First-principles data

Co3NiAl4 [R3], -1% uniaxial strain along [11-20] by DFT-PBE -> density of electronic states g(E) within roughly 0.2 eV on either side of the Fermi level 0.764 states/eV per atom, energy relative to the unstrained structure 0.700 meV/atom, uniaxial tensile stress (negative in compression) -1.746 GPa